DFT results

Compound; Symmetry; System; Theory; Remark; Result; experiment
Ti2ZrSSe5; P3m1; -; TM; -; density of electronic states g(E) within roughly 0.2 eV on either side of the Fermi level 0.199 states/eV per atom; -
Ti2CSi MAX phase; -; +0.5% biaxial strain parallel to (0001); HISS; -; cell volume per atom 12.6 Å^3/atom; -
tetradymite-type Bi2Te2Se; R-3m; -1.5% uniaxial strain along [1-100]; HSE06+D3(BJ); -; "theoretical direct band gap 0.408 eV; strain energy 1.358 meV per atom; uniaxial stress (tension positive) -0.939 GPa"; Bi2Te2Se (R-3m): band gap 0.3 eV (n-type)
potassium rhodium selenide (KRhSe2); R3m; -1.5% biaxial strain parallel to (0001); HSE06; -; "theoretical direct band gap 2.057 eV; strain energy 4.648 meV per atom; mean biaxial stress (tension positive) -2.191 GPa"; -
CaCdSi; Cmcm; -; vdW-DF-C09; -; density of electronic states g(E) within roughly 0.4 eV on either side of the Fermi level 0.215 states/eV per atom; -
yttrium cobalt silicide (YCoSi); P4/nmm; -; WC; -; magnetization M 0.00 μB per atom; -
WCo; P4/mmm; -; vdW-DF2; -; "density of electronic states g(E) within roughly 0.2 eV on either side of the Fermi level 0.605 states/eV per atom; mean Fermi speed 5.332 10⁵ m/s"; -
La2Ca2O2S3; C2/m; -; PBEsol; "doubtful: it relaxed to a cell whose proportions differ from the given one's by over 8%; without LO-TO splitting"; highest optical phonon frequency at Γ 535 cm-1; -
Y-Sc-Zn-Ag compound YScZnAg; P4mm; -; WC; -; "density of electronic states g(E) within roughly 0.2 eV on either side of the Fermi level 0.970 states/eV per atom; mean Fermi speed 2.529 10⁵ m/s"; -
SnGe2Si; Pmm2; -; PBEsol; -; theoretical VBM–CBM gap 0.00 eV; -
Bi2ScAlO6; R3; -0.75% biaxial strain in the (0001) plane; HSE06; -; theoretical VBM–CBM gap 4.13 eV; -
PtCu4; I4/m; -; PBEsol; -; B0 191 GPa; -
W-Ir-Rh compound W2IrRh; Pmm2; -; PBEsol; -; B0 342 GPa; -
HfTeSe; C2/m; -; r2SCAN+rVV10; doubtful: the gap is so narrow that the bands may be crossed or inverted; theoretical VBM–CBM gap 0.09 eV; -
VCu2TeS3; Cm; -; rVV10; -; "density of electronic states g(E) within roughly 0.4 eV on either side of the Fermi level 0.496 states/eV per atom; highest phonon frequency at q = 0 for the cell used in the calculation 445.8 cm-1; E_mix (ref. Cu2VS4 and Cu2VTe4, both P-42m) -17.02 meV per atom"; -
titanium rhodium nickel boride (TiRh2NiB); P4/mmm; -; MACE-MPA-0 (machine-learned potential); without LO-TO splitting; highest optical phonon frequency at Γ 614 cm-1; -